First-principles data

We ran DFT (r2SCAN) on the (104) surface of V6WRu [I4/mmm] and found that its work function is 3.98 eV.